Calculated properties

Task: estimate the hybrid DFT (HSE06) result for Cu2SnSiO6 (space group Pmm2, no. 25) ([100]–[010] shear strain: +2.25%) (remark: not the ground state).
Answer: mean distance to the nearest neighbour 1.816 Å, shortest distance from Si to its first shell of neighbours 1.623 Å and longest distance from Si to its first shell of neighbours 1.682 Å

Q: What does hybrid DFT (HSE06) give for ordered Mg0.75Cd0.25O (space group P-6m2, no. 187) (using the Mg3ZnO4 cell parameters)?
A: The mean distance to the nearest neighbour is 1.997 Å and the mean distance from the Cd site to its 5 nearest neighbours is 2.108 Å.

Task: estimate the DFT (r2SCAN) result for Ga2Al2PBi3 (space group R3m, no. 160) (using the Ga2Al2PSb3 cell parameters).
Answer: mean distance to the nearest neighbour 2.544 Å and mean distance from the Bi site to its 4 nearest neighbours 2.645 Å

Task: estimate the hybrid DFT (HSE06) result for Ag6AsPS8 (space group Pm, no. 6) (-2.4% [100] uniaxial strain, lateral dimensions fixed).
Answer: mean distance to the nearest neighbour 2.269 Å, shortest distance from S to its first shell of neighbours 2.042 Å and longest distance from S to its first shell of neighbours 2.592 Å

Q: What does HSE06+D3 give for WSSe (space group P-6m2, no. 187) ([1-100]–[0001] shear strain: +3.6%)?
A: The mean distance to the nearest neighbour is 2.452 Å, the shortest distance from S to its first shell of neighbours is 2.402 Å and the longest distance from S to its first shell of neighbours is 2.405 Å.

Task: estimate the r2SCAN+rVV10 result for Sn4SSeTe2 (space group Pm, no. 6) (using the Ge4SSeTe2 cell parameters).
Answer: mean distance to the nearest neighbour 2.713 Å and mean distance from the Sn site to its first shell of neighbours 2.765 Å

Q: What does DFT (r2SCAN) give for Ga2O3 (space group R3m) (-1.5% biaxial strain in the (0001) plane, other dimensions held)?
A: The mean distance to the nearest neighbour is 1.927 Å, the shortest distance from O to its first shell of neighbours is 1.792 Å and the longest distance from O to its first shell of neighbours is 2.049 Å.

Task: estimate the hybrid DFT (HSE06) result for AgAuO2 (silver gold oxide) (space group Cmcm, no. 63) (using the NaAuO2 cell parameters).
Answer: mean distance to the nearest neighbour 2.095 Å and mean distance from the Ag site to its 6 nearest neighbours 2.518 Å